Computed values

GGA-PBEsol predicts that AgAuCa2O4 in C2/m has a mass per unit volume of 6.901 g/cm^3, a mean nearest-neighbour distance of 2.129 Å, a unit cell dimension a of 6.854 Å, a unit-cell parameter b of 9.220 Å, a c-axis length of 3.422 Å and a conventional unit-cell parameter β of 92.37 degrees. r²SCAN predicts that MgTaAu2 in P4/mmm has a mass per unit volume of 14.34 g/cm^3, a mean nearest-neighbour distance of 2.862 Å, a unit cell dimension a of 3.000 Å, a c-axis length of 7.711 Å and an average of the 12 shortest interatomic distances from the Au site of 2.911 Å. r²SCAN gives Hf2N6NbZr3 in P-6m2 a mass per unit volume of 9.585 g/cm^3, a mean nearest-neighbour distance of 2.253 Å, a unit cell dimension a of 3.133 Å, a c-axis length of 16.46 Å and an average of the 6 shortest interatomic distances from the Zr site of 2.281 Å. HSE06 gives Ga3InN4 in Pm a mass per unit volume of 6.399 g/cm^3, a mean nearest-neighbour distance of 1.963 Å, a unit cell dimension a of 5.313 Å, a unit-cell parameter b of 3.263 Å, a c-axis length of 5.688 Å and a conventional unit-cell parameter β of 90.11 degrees. r²SCAN predicts that In3Ir2Zr3 in P-62m has a mass per unit volume of 10.31 g/cm^3, a mean nearest-neighbour distance of 2.850 Å, a unit cell dimension a of 7.498 Å, a c-axis length of 3.317 Å and an average of the 12 shortest interatomic distances from the Zr site of 3.065 Å. r²SCAN predicts that Cu2MoRh in P4/mmm has a mass per unit volume of 10.22 g/cm^3, a mean nearest-neighbour distance of 2.593 Å, a unit cell dimension a of 3.667 Å, a c-axis length of 3.939 Å and an average of the 12 shortest interatomic distances from the Mo site of 2.658 Å. r²SCAN predicts that Ge6MoSi2Ti2W in C2 has a mass per unit volume of 7.981 g/cm^3, a mean nearest-neighbour distance of 2.557 Å, a unit cell dimension a of 8.645 Å, a unit-cell parameter b of 8.633 Å, a c-axis length of 4.837 Å and a conventional unit-cell parameter β of 90.05 degrees. r²SCAN gives Ca4IrLa4Ru in I4/mmm a mass per unit volume of 4.580 g/cm^3, a mean nearest-neighbour distance of 3.026 Å, a unit cell dimension a of 7.862 Å, a c-axis length of 11.84 Å, an avg. distance from Ru to its 6 NNs of 2.824 Å and an avg. distance from Ir to its 6 NNs of 2.856 Å. GGA-PBEsol predicts that Sn3Se4 in Pbam has a mass per unit volume of 5.784 g/cm^3, a mean nearest-neighbour distance of 2.740 Å, a unit cell dimension a of 8.138 Å, a unit-cell parameter b of 11.76 Å, a c-axis length of 4.032 Å and an average distance from the Sn site to its first coordination shell of 2.997 Å. Measurements on TaGe2 (CrSi2 type, P6222) find a density of 11.392 g/cm³ (X-ray density). r²SCAN predicts that TaGe2 in P4/nmm has a mass per unit volume of 10.69 g/cm^3, a mean nearest-neighbour distance of 2.664 Å, a unit cell dimension a of 3.545 Å, a c-axis length of 8.065 Å and a shortest interatomic distance involving Ta of 2.729 Å. rVV10 gives C2FeN2S2 in P-1 a mass per unit volume of 2.479 g/cm^3, a mean nearest-neighbour distance of 1.423 Å, a unit cell dimension a of 3.788 Å, a unit-cell parameter b of 5.550 Å, a c-axis length of 5.948 Å and an average of the 2 shortest interatomic distances from the Fe site of 1.942 Å. r²SCAN predicts that Ta2V4W3 in P-3m1 has a mass per unit volume of 13.64 g/cm^3, a mean nearest-neighbour distance of 2.674 Å, a unit cell dimension a of 4.404 Å, a c-axis length of 8.099 Å and an average of the 8 shortest interatomic distances from the V site of 2.692 Å. r²SCAN predicts that AgCa2Si in Fm-3m has a mass per unit volume of 3.777 g/cm^3, a mean nearest-neighbour distance of 3.136 Å, a unit cell dimension a of 7.243 Å and an average of the 8 shortest interatomic distances from the Ca site of 3.136 Å. GGA-PBEsol predicts that La2Mg3 in C2/m (remark: doubtful: the cells may differ in a second way, such as a distortion that only some of them made, so their differences needn't come from the stated change) has a mass per unit volume of 4.234 g/cm^3, a mean nearest-neighbour distance of 3.253 Å and an avg. distance from Mg to its 12 NNs of 3.325 Å. r²SCAN predicts that Pt2ScY in P4/mmm has a mass per unit volume of 11.24 g/cm^3, a mean nearest-neighbour distance of 2.886 Å, a unit cell dimension a of 3.361 Å, a c-axis length of 6.854 Å and an average of the 14 shortest interatomic distances from the Sc site of 3.072 Å. HSE06 gives CdPb6Se7 in I4/mmm a mass per unit volume of 7.902 g/cm^3, a mean nearest-neighbour distance of 2.922 Å, a unit cell dimension a of 4.339 Å, a c-axis length of 42.60 Å and an average of the 6 shortest interatomic distances from the Se site of 3.060 Å. r²SCAN gives Nb3Ti2Mo in Amm2 a mass per unit volume of 7.567 g/cm^3, a mean nearest-neighbour distance of 2.741 Å, a unit cell dimension a of 4.656 Å, a unit-cell parameter b of 4.561 Å, a c-axis length of 9.723 Å and an average of the 8 shortest interatomic distances from the Ti site of 2.838 Å. r²SCAN gives BiGeV in I4mm a mass per unit volume of 9.437 g/cm^3, a mean nearest-neighbour distance of 2.656 Å, a unit cell dimension a of 3.407 Å, a c-axis length of 10.08 Å and an average of the 10 shortest interatomic distances from the Bi site of 3.139 Å. Experiment gives AlNi2Ti (Fm-3m) a density of 6.38 g/cm³ (DO3) and a = 5.85 Å (L2_1 (Heusler)). GGA-PBEsol predicts that beta′-AlNi2Ti has a mass per unit volume of 6.456 g/cm^3, a mean nearest-neighbour distance of 2.523 Å, a unit cell dimension a of 5.826 Å and an average of the 8 shortest interatomic distances from the Ni site of 2.523 Å. r²SCAN gives InSeF in P63mc a mass per unit volume of 6.202 g/cm^3, a mean nearest-neighbour distance of 2.513 Å, a unit cell dimension a of 4.052 Å, a c-axis length of 8.012 Å and an average of the 3 shortest interatomic distances from the In site of 2.427 Å. r²SCAN predicts that CuGe2La2Pt in P-6m2 has a mass per unit volume of 8.315 g/cm^3, a mean nearest-neighbour distance of 2.741 Å, a unit cell dimension a of 4.298 Å, a c-axis length of 8.510 Å and an average of the 3 shortest interatomic distances from the Pt site of 2.481 Å. r²SCAN predicts that WTaGeSi3 in Amm2 has a mass per unit volume of 10.07 g/cm^3, a mean nearest-neighbour distance of 2.650 Å, a unit cell dimension a of 4.623 Å, a unit-cell parameter b of 4.626 Å, a c-axis length of 8.044 Å and an average of the 10 shortest interatomic distances from the Ta site of 2.670 Å. r²SCAN predicts that Cu2InNi in P4/mmm has a mass per unit volume of 9.352 g/cm^3, a mean nearest-neighbour distance of 2.620 Å, a unit cell dimension a of 3.705 Å, a c-axis length of 3.889 Å and an average of the 12 shortest interatomic distances from the In site of 2.664 Å. GGA-PBEsol predicts that ReAlSn in P4/nmm has a mass per unit volume of 11.15 g/cm^3, a mean nearest-neighbour distance of 2.699 Å, a unit cell dimension a of 3.365 Å, a c-axis length of 8.730 Å and an average of the 10 shortest interatomic distances from the Sn site of 2.926 Å. GGA-PBEsol gives Cs4H4S3Te in Cm a mass per unit volume of 3.821 g/cm^3, a mean nearest-neighbour distance of 2.048 Å, a unit cell dimension a of 14.58 Å, a unit-cell parameter b of 5.448 Å, a c-axis length of 10.32 Å and a conventional unit-cell parameter β of 126.4 degrees. r²SCAN predicts that Cu2GeMnSe3Te in Cm has a mass per unit volume of 5.443 g/cm^3, a mean nearest-neighbour distance of 2.445 Å, a unit cell dimension a of 8.195 Å, a unit-cell parameter b of 8.174 Å, a c-axis length of 6.931 Å and a conventional unit-cell parameter β of 125.5 degrees. r2SCAN+D3(BJ) predicts that MgPt3S8 in R-3m has a mass per unit volume of 6.342 g/cm^3, a mean nearest-neighbour distance of 2.394 Å, a unit cell dimension a of 7.112 Å, a c-axis length of 15.53 Å and an average of the 3 shortest interatomic distances from the S site of 2.417 Å. GGA-PBEsol gives Co4Mn in I4/m (remark: doubtful) a mass per unit volume of 9.390 g/cm^3, a mean nearest-neighbour distance of 2.437 Å, a unit cell dimension a of 5.468 Å, a c-axis length of 3.438 Å and an avg. distance from Co to its 12 NNs of 2.441 Å. r²SCAN gives CuFMgTe in P4/nmm a mass per unit volume of 5.834 g/cm^3, a mean nearest-neighbour distance of 2.425 Å, a unit cell dimension a of 3.824 Å, a c-axis length of 9.127 Å and an average of the 4 shortest interatomic distances from the Mg site of 2.203 Å. GGA-PBEsol gives InAl4N2As3 in R3m a mass per unit volume of 4.278 g/cm^3, a mean nearest-neighbour distance of 2.145 Å, a unit cell dimension a of 3.725 Å, a c-axis length of 46.09 Å and an average of the 4 shortest interatomic distances from the As site of 2.403 Å. HSE06 predicts that Cd5Se4Te in R3m has a mass per unit volume of 5.529 g/cm^3, a mean nearest-neighbour distance of 2.674 Å, a unit cell dimension a of 4.403 Å, a c-axis length of 53.96 Å and an average of the 4 shortest interatomic distances from the Cd site of 2.698 Å. r²SCAN gives Co4NiPdY6 in I4/mmm a mass per unit volume of 6.544 g/cm^3, a mean nearest-neighbour distance of 2.929 Å, a unit cell dimension a of 4.826 Å, a c-axis length of 20.36 Å, an avg. distance from Ni to its 8 NNs of 2.973 Å and an avg. distance from Pd to its 8 NNs of 2.973 Å.